1. CrN [Cmcm]: DFT (r2SCAN) modulus of the nitrogen nuclear quadrupole coupling e²Qq/h 0.330 MHz, highest nuclear quadrupole resonance frequency of nitrogen 0.271 MHz
2. Cu₂LaSb₂O₄S₂ [I4/mmm]: r2SCAN+rVV10 modulus of the sulfur nuclear quadrupole coupling e²Qq/h 7.08 MHz, highest nuclear quadrupole resonance frequency of sulfur 3.54 MHz